Task: estimate the PBEsol on HSE06 geometries result for a platinum atom occupying a gallium lattice site (PtGa) in ZB gallium monoarsenide (charge -2, spin 1/2, about Cs symmetry, nucleus: As with 3 Ga at 2.40 to 2.43 Å and 1 Pt at 2.41 Å, 2.41 Å from the atom with the most spin, mean of 2 alike).
Answer: ⁷⁵As NQCC -59.1 MHz and Voronoi atomic spin population ρ 0.047 electrons